{"formula": "SnSi2C3", "sg": "Cm", "xc": "DFT-PBE", "formation energy [eV per atom]": 0.21}
{"formula": "TiPt3Si4", "sg": "Pm", "xc": "DFT-r2SCAN", "lattice constant a [Å]": 5.544, "lattice constant b [Å]": 3.567, "lattice constant c [Å]": 6.193, "density [g/cm³]": 10.11, "mean distance to the nearest neighbour [Å]": 2.446, "β of the conventional cell [°]": 90.29}
{"formula": "cubic delta-bismuth oxide", "xc": "DFT-PBE", "remark": "doubtful", "density of states within about 0.2 eV of the Fermi level [states/eV per atom]": 0.372}
{"formula": "TiS2", "case": "sheet, on the lattice of HfS2", "xc": "rSCAN", "ionization potential [eV]": 6.70}